Calculated properties

Crystal, Case, Functional, Remark, Result
the reaction RhCl(PF3)2* → Rh(PF3)2* + Cl* on Rh(211) precovered with 11.2 B per nm², 1.78 nm² cell, rev-vdW-DF2, "this method missed its lab check on clean surfaces' barriers; the surface itself rearranges; a bond is so stretched that an adsorbate may be little more than its pieces; it may split as it lands; only an estimate, as no saddle converged", "forward barrier E_a,fwd, referenced to the adsorbed reactant 0.23 eV"
the reaction cyclo[CCCH2CH2CHCHCH2CH2]* → cyclo[CCCH2CH2CCHCH2CH2]* + H* on Ir(100), -, optB88-vdW//rev-vdW-DF2, the same calculation in rev-vdW-DF2 missed its lab check, "forward barrier E_a,fwd, referenced to the adsorbed reactant 0.26 eV"
decomposition of surface-bound (CH3)3CNH2 to surface-bound CH3C(CH2)(CH3)NH2 and H on Ru(0001) with 4.9 coadsorbed C2H5 per nm², simulation cell of 1.02 nm² in the surface plane, RPBE//rev-vdW-DF2, "the layer rearranges into a higher form than its reference, and a lower one may exist; the layer has a lower arrangement that the search missed; the search may have missed a lower arrangement of the layer; the reactant is unbound in this method, so this means little", "forward barrier E_a,fwd, referenced to the adsorbed reactant 1.07 eV"
reaction Mo((CH3)3CN)2(N(CH3)2)2* → Mo((CH3)3CN)2(N(CH3)2)* + N(CH3)2* on Mo(321) precovered with 5.4 CO per nm², simulation cell of 1.67 nm² in the surface plane, optB88-vdW//rev-vdW-DF2, "the same calculation in rev-vdW-DF2 missed its lab check on clean surfaces' barriers; the barrier may be far too high, as the path may not begin at the reactant's lowest pose", "forward barrier E_a,fwd, referenced to the adsorbed reactant 0.67 eV; transition-state energy relative to the gas-phase reactant -2.85 eV; TS energy shift, covered minus clean surface, gas-referenced 1.53 eV"